compound  case  method  remark  isotropic ¹¹⁵In HFCC [MHz]  principal value of A(¹¹⁵In) with the smallest magnitude [MHz]  ¹¹⁵In hyperfine coupling tensor principal component (intermediate in magnitude) [MHz]  ¹¹⁵In hyperfine coupling tensor principal component (largest in magnitude) [MHz]
non-crystalline InGaZnO4  In atom (neighbours O at 2.03, 2.10, 2.13, 2.24 and 2.25 Å; nearest metal Ga at 3.04 Å; 2.37 Å from the defect) at an O vacancy (charge +1; the missing O was bonded to 3 In and 1 Zn; nearest metals Zn at 1.8 Å, In at 2.2 Å, In at 2.4 Å, In at 2.5 Å and Zn at 3.0 Å)  HSE06 on r2SCAN geometries  not checked against measurements; a learned potential made the glass; this method's Ga and In couplings were 30 to 70% too small in two measured radicals; the isotropic part lacks core polarization; this form is never the stable one in HSE06  119  111  113  132